Calculated properties

HfGeSiS6 (P2)
functional: HSE06@PBE
calculated smallest direct gap: 2.517 eV

trigonal Hg₆S₅Se (P3m1, #156)
functional: MACE-MPA-0 (machine-learned potential)
lowest optical phonon at the zone centre (negative if imaginary): 16.39 cm⁻¹